* Ge2H6 on α-cristobalite SiO2(101) with 4.9 single silanols per nm², coverage 0.61 per nm², intact: RPBE-D3//r2SCAN+rVV10 (remark: the same calculation in r2SCAN+rVV10 missed its lab check) adsorption energy (negative if bound) -0.31 eV